Computed values

[r2SCAN meta-GGA] AsSe5Zr4 in C2/m, -2.4% isotropic strain within the (001) plane: electronic density of states near the Fermi level (within about 0.2 eV) = 0.379 states/eV per atom, strain-induced change in total energy = 13.58 meV per atom, average in-plane normal stress (+ tensile, − compressive) = -3.908 GPa